hydroxylated (1̄11) face of monoclinic-phase HfO₂ bearing 2.3 terminal and 2.3 bridging OH groups per square nanometer, surface Hf atom (bonded to 6 O, and to O of the adsorbate; 1.6 Å below the adsorbate-free surface's top heavy atom) beside the adsorbed product of the step O-H* + Ir(acac)3 → O-Ir(acac)2* + Hacac, surface coverage 0.76 nm⁻² by r2SCAN ΔSCF on r2SCAN+rVV10 geometries (remark: its lab check passed, but had no case like this; the product may have lower forms; less sure for a transition metal in a compound) => Hf 4f7/2 binding energy shift relative to the substrate peak 0.12 eV, initial-state part of BE(Hf 4f7/2) − BE(substrate Hf 4f7/2) 0.14 eV, Hf 4f7/2 XPS shift due to final-state effects, measured from the substrate's own peak -0.02 eV